r2SCAN meta-GGA run on RhPtBi2 (space group P-3m1) finished: formation energy = -0.23 eV atom⁻¹
r2SCAN meta-GGA run on cubic CoGe2 (space group Fm-3m) finished: formation energy = -0.01 eV atom⁻¹